A (110)-oriented surface of Cl2 Hf1 Te2 [C2/m] (thickness t = 10.7 Å) was studied in MS-PBEl, where its electron work function equals 5.03 eV. A (100)-oriented surface of As2 Fe4 Y1 [P4₂/mnm] (thickness t = 7.1 Å) was studied in GGA-PBEsol, where its electron work function equals 4.60 eV. A (110)-oriented surface of In4 Sc1 Y3 [P4/mmm] (thickness t = 12.9 Å) was studied in HSE, where its electron work function equals 3.73 eV. Within MS0, the (100) surface of CaRh2GeP [I4mm] (4.0 Å film) is found to have an electron work function of 4.09 eV. Within r²SCAN, a film with its surfaces parallel to the (100) planes of Ir1 Ni1 Sb2 Sr1 (around 11 Å in thickness, indices relative to the ordered structure's axes, outermost Ir exchanged for Rh) is found to have an electron work function of 3.95 eV. A (001)-oriented surface of Ni1 Pt3 Ta1 [C2/c] (thickness t = 8.9 Å) was studied in r2SCAN+rVV10, where its electron work function equals 5.25 eV. A (001)-oriented surface of As1 Bi1 Sr1 [Cmcm] (thickness t = 6.5 Å) was studied in HSE, where its electron work function equals 3.79 eV. Within GGA-PBEsol, a (110)-oriented surface of Pd1 Pt4 Ti5 [P4/mmm] (thickness t = 7.9 Å) is found to have an electron work function of 4.22 eV. Within HISS, a (010)-oriented surface of Hf3 Se4 [C2/m] (thickness t = 8.9 Å) is found to have an electron work function of 3.91 eV. Within HSE, the (0001) surface of VSn2 [P6222] (4.9 Å film) is found to have an electron work function of 4.20 eV. A (110)-oriented surface of Pd3 Ta2 [I4/mmm] (thickness t = 4.0 Å) was studied in r2SCAN+SOC, where its electron work function equals 4.26 eV. A (001) film of BaSr (about 10 Å thick, with Ca for the outermost Ba) was studied in GGA-PBEsol, where its electron work function equals 2.67 eV.